DFT results

r2SCAN run on Rh3Ni [I4/mmm], (100) surface, 5.6 Å film finished: calculated band gap = 0.00 eV